First-principles data

clean RuO2(110) surface, ordered monolayer of the phosphonic acid C18H39O3P (R-PO(OH)2 → RPO3H* + H*, R = octadecyl, H* on a surface anion), 2.55 molecules per nm², 1 per cell by rev-vdW-DF2 (remark: r2SCAN+rVV10's magnetism here may be an artefact; without spin, though the layer may be magnetic) => number of gauche bonds in the tails 0 per cell, mean number of bonds to the surface 2 per molecule, mean bond length from the molecule's O to the surface's Ru 2.08 Å
hydroxylated wurtzite ZnO(0001), with 5.6 bridging OH per nm², ordered monolayer of the aminosilane C22H49NSi (O-H* + R-SiMe2(NMe2) → O-SiMe2R* + HNMe2, R = octadecyl), 2.22 molecules per nm², 2 per cell by rev-vdW-DF2 (remark: the polar slab has an unscreened field) => number of gauche bonds in the tails 0 per cell, mean number of bonds to the surface 1 per molecule, mean bond length from the molecule's Si to the surface's O 1.65 Å
bare W(110), ordered monolayer of the carboxylic acid C7H5F9O2 (R-COOH → RCOO* + ½ H2, R = 1H,1H,2H,2H-perfluorohexyl), 3.54 molecules per nm², 1 per cell by rev-vdW-DF2 (remark: a carboxylate has bent over, and binds through its carbon too) => number of gauche bonds in the tails 0 per cell, mean number of bonds to the surface 6 per molecule, mean bond length from the molecule's O to the surface's W 2.17 Å, mean bond length from the molecule's C to the surface's W 2.48 Å
bare Ag(111) substrate, ordered monolayer of the phosphonic acid C12H27O3P (R-PO(OH)2 → RPO3* + H2, R = dodecyl), 3.47 molecules per nm², 1 per cell by rev-vdW-DF2 => number of gauche bonds in the tails 0 per cell, mean number of bonds to the surface 6 per molecule, mean bond length from the molecule's O to the surface's Ag 2.36 Å